Simulation summary

formula	space group	case	theory	remark	result
tetragonal Mg<sub>4</sub>LaAl<sub>3</sub>	P4/mmm, no. 123	-3% biaxial strain in the (100) plane	PBEsol	-	volume 22.7 Å³/atom
tetragonal Cs<sub>2</sub>ScI<sub>5</sub>	P4/mmm, no. 123	+1.5% uniaxial strain along [001]	r2SCAN	doubtful	mean electron effective mass 2.74 m_e
tetragonal Cs<sub>2</sub>FeBrF<sub>6</sub>	I4/mmm, no. 139	no spin	PBEsol	doubtful: the cells may differ in a second way, such as a distortion that only some of them made, so their differences needn't come from the stated change	volume 19.2 Å³/atom
hexagonal CdS	P6<sub>3</sub>mc, no. 186	-	PBEsol	-	lowest optical phonon at the zone centre (negative if imaginary) 36.67 cm⁻¹
tetragonal Au<sub>5</sub>Al	P4/mmm, no. 123	-	BEEF-vdW	doubtful: it includes the strain energy of another functional's geometry	formation energy -0.06 eV/atom
trigonal Cd<sub>6</sub>Zn<sub>2</sub>Se<sub>5</sub>Te<sub>3</sub>	P3m1, no. 156	-	Stillinger-Weber (force field)	-	lowest optical phonon at the zone centre (negative if imaginary) 21.61 cm⁻¹
orthorhombic BaSrZr<sub>2</sub>O<sub>6</sub>	Amm2, no. 38	+2% biaxial strain in the (100) plane	SevenNet-0+D3(BJ) (machine-learned potential)	-	energy relative to the unstrained cell 10.98 meV/atom; mean in-plane stress, positive in tension 5.500 GPa
Nb5W4Co	P4/mmm	-1.5% biaxial strain in the (100) plane	HSE06	not the ground state; doubtful	calculated band gap 0.00 eV